Formula & Space group & Case & Theory & Result \\
\hline
monoclinic Ag$_2$ZnSnS$_3$Te & Cm & Cm ordering, 67% unlike pairs & r2SCAN & energy measured from that of the Cm ordering with an unlike-pair fraction of 100% 23.67 meV/atom \\
cubic Au$_2$CuSn & Fm$\bar{3}$m & at 4 GPa & WC & computed band gap 0.00 eV \\